tetragonal LiNaTeO₄ (space group I4̄, No. 82); GGA-PBEsol; volume: 16.4 Å³/atom
hexagonal FeVSb (space group P6₃/mmc, No. 194), uniaxially strained by +3% along [11̄00], zero transverse strain; GGA-PBEsol; mean distance to the nearest neighbour: 2.557 Å; shortest distance from Sb to its first shell of neighbours: 2.536 Å; longest distance from Sb to its first shell of neighbours: 2.877 Å
NiAs-type SnPt, (0001)-plane biaxial strain: +1.5%, cell clamped out of plane; SG4 (remark: without LO-TO splitting); highest zone-center phonon: 188 cm-1
rhombohedral MgPbC₂O₆ (space group R3̄, No. 148); r²SCAN; lowest optical phonon at the zone centre (negative if imaginary): 82.81 cm⁻¹
triclinic InAl₃P₂AsSb (space group P1, No. 1); PET-OMat-S (machine-learned potential); shear modulus (Hill average): 35.33 GPa; Young's modulus (Hill average): 89.35 GPa; highest zone-centre vibration of the computed cell: 410.5 cm⁻¹; energy of mixing from In4P2AsSb and Al4P2AsSb in the I-4 structure: 2.708 meV/atom; Poisson's ratio (Hill average): 0.264; Vickers hardness (empirical estimate): 5.336 GPa
tetragonal LiBrF₄ (space group I4̄, No. 82); r²SCAN; bulk modulus: 13 GPa
orthorhombic AgCuLa₄Mg₆ (space group Fmm2, No. 42); AM05; density of states within about 0.4 eV of the Fermi level: 0.814 states/eV per atom
trigonal MnTiTe₄ (space group P3̄m1, No. 164), at 0.5 GPa; r2SCAN+rVV10; change in volume: -1.685 %
tetragonal Ti₂ZrScP₂ (space group I4mm, No. 107); r²SCAN; bulk modulus: 140 GPa
NiWSe4 (space group P2/c); GGA-PBEsol; computed band gap: 0.00 eV
CrAg3S4 (space group P-43m); HSE (remark: doubtful; without LO-TO splitting); highest zone-center phonon: 393 cm-1
triclinic CaBr₃ (space group P1̄, No. 2); GW (G₀W₀@r2SCAN); computed band gap: 4.17 eV